When interstitial Si at the Si core of the Lomer edge dislocation in SiC (F-43m) (Burgers vector 1/2⟨110⟩, line along ⟨110⟩, glide plane (001), core structure: 5/7 ring, one defect per 12.3 Å of line) is calculated with r2SCAN meta-GGA (remark: this method missed its lab check in Si; an electronic state is unsure; the crystal between the cell's cores is strongly sheared), the binding energy to the dislocation (positive = attractive) at a Fermi level 0.34 eV above the VBM is 5.20 eV and the binding energy to the dislocation (positive = attractive) at a Fermi level 1.66 eV above the VBM is 7.68 eV.